Computed values

We ran DFT-r2SCAN on RbPuRuO₆ (space group No. 74) and found that its Ru–O nearest-neighbor distance is 1.87 Å, its Pu–O nearest-neighbor distance is 2.03 Å and its Rb–O nearest-neighbor distance is 3.25 Å.
We ran DFT-r2SCAN on SrPd₂Si (space group No. 63) and found that its Pd–Si nearest-neighbor distance is 2.36 Å and its Sr–Pd nearest-neighbor distance is 3.17 Å.
When YbPo (space group No. 225) is calculated with r²SCAN+rVV10, the Yb–Po nearest-neighbor distance is 3.20 Å.
We ran DFT-r2SCAN on Sr₄CuRu₃O₁₂ (space group No. 229) and found that its Ru–O nearest-neighbor distance is 1.91 Å, its Cu–O nearest-neighbor distance is 2.02 Å and its Sr–O nearest-neighbor distance is 2.78 Å.